First-principles data

Calculations on FeIrO4 (Cmmm) with r²SCAN yield a heat of formation of -1.2 eV/atom.
Calculations on LiHC2O2 (P-1) with r2SCAN+rVV10 yield a magnetic moment of 0.0 μ_B/atom.
Calculations on In8BiAs7 (F-43m) with HSE06 with spin-orbit coupling yield a calculated band gap of 0.0 eV.
With HSE06, we obtain for AgMg2AlSe4 (Pmn21) a calculated band gap of 3.0 eV.